DFT results

With DFT-LDA, we obtain for TeBr2 (tellurium dibromide) (P42/mnm) (at 1 GPa) (remark: doubtful) a CBM effective mass of 0.31 mₑ.

Calculations on Bi1 Mg1 Sb1 Se4 (C2/m) (uniaxial strain ε = -1% along [100]) with GGA-PBE (remark: doubtful: the differences between the cells may be largely numerical noise or rounding) yield a CBM effective mass of 0.28 mₑ.

With GGA-PBE, we obtain for Ge1 O6 Si2 (C222) (uniaxial strain ∥ [100]: +1.6%, transverse dimensions constant) a CBM effective mass of 0.54 mₑ.

With r2SCAN+rVV10, we obtain for a 2D slab of GaTe (gallium telluride) a CBM effective mass of 0.28 mₑ.

With r2SCAN+rVV10, we obtain for Ba1 Cl1 P1 Sn1 (R3m) (remark: doubtful) a CBM effective mass of 0.29 mₑ.

With rev-vdW-DF2, we obtain for Se8 Sn7 Zn1 (Cm) a CBM effective mass of 0.78 mₑ.

With r2SCAN+rVV10, we obtain for Ga1 N3 Sc1 Y1 (I4mm) a CBM effective mass of 0.21 mₑ.

With GGA-PBE, we obtain for Ge3 Hf1 O8 (Immm) (uniaxial strain ε = -0.75% along [010]) a CBM effective mass of 0.24 mₑ.

With r²SCAN, we obtain for tetragonal Ruddlesden-Popper Sr3Hf2O7 (I4/mmm) (at 3 GPa) a CBM effective mass of 0.50 mₑ.

With GGA-PBEsol, we obtain for O6 Pb2 Sn1 Ti1 (P21/c) (remark: doubtful) a CBM effective mass of 0.69 mₑ.

With GGA-PBEsol, we obtain for a 2D slab of ordered Hf0.5Zr0.5S2 (under an in-plane biaxial strain of +3%) (remark: doubtful) a CBM effective mass of 0.56 mₑ.

With r2SCAN+D3(BJ), we obtain for ordered W0.25Mo0.75S0.5Se1.5 (Cm) (biaxially strained by -1.5% in the (100) plane) (remark: doubtful) a CBM effective mass of 0.53 mₑ.

With rSCAN, we obtain for a 2D slab of InSe (indium monoselenide) (under an in-plane biaxial strain of +1.2%) a CBM effective mass of 0.19 mₑ.

With PBEsol+U, we obtain for LuNbO4 (lutetium niobate) (P21) a CBM effective mass of 1.74 mₑ.

Calculations on double perovskite LiSr2ReO6 (Fm-3m) (+1% uniaxial strain along [111]) with GGA-PBEsol yield a CBM effective mass of 0.89 mₑ.

With LAK, we obtain for a 2D slab of Al1 In1 O3 a CBM effective mass of 0.48 mₑ.